According to r2SCAN+rVV10, a surface Ir atom (bonded to 9 Ir, and to N of the adsorbate; 0.2 Å above the adsorbate-free surface's top heavy atom) beside reacted ZrCp(NMe2)3 (split into C9H17N2Zr (on Ir) and C2H6N (on Ir)) on uncovered (111) face of iridium (at a coverage of 0.98/nm²) (remark: other products may be lower) has a shortest bond length Ir-Ir of 2.70 Å, a longest bond length Ir-Ir of 2.82 Å and a bond length Ir-N (to the adsorbate) of 1.97 Å.